First-principles data

compound, symmetry, functional, result
TiYSbO6, P312, r²SCAN, hole effective mass in the ab plane 9.8 m_0; m_h* (∥ c) 2.3 m_0
platinum rhodium telluride (PtRh2Te2), Ibam, HSE, theoretical band gap 0.00 eV